Ag5BiS4Cl2 [Amm2] | MACE-MPA-0 (machine-learned potential) | heat of formation: -0.21 eV per atom